DFT results

formula, space group, system, theory, activation energy for interstitial sodium hopping from a machine-learning force field [eV], MLFF-predicted migration energy E_m for 3D diffusion of Na_i [eV]
NaMgScBr6, No. 43, "ion: Na, by: interstitial", the learned potential PET-MAD (on structures that it relaxed and DFT didn't), 0.49, 0.76